DFT results

Within PBEsol+DMFT, LiPt4PdSb in P4/mmm is found to have a largest lasting moment of a d shell in the paramagnet of 0.044 μB, a largest instantaneous moment of a d shell of 0.724 μB and a mass enhancement of the quasiparticles of 1.015. YGe2 in I41/amd (+2% equibiaxial strain in (001), other strain components zero) was studied in PBEsol, where its density of states within about 0.2 eV of the Fermi level equals 0.341 states/eV per atom, its energy relative to the unstrained cell equals 9.390 meV/atom and its mean in-plane stress, positive in tension equals 3.362 GPa.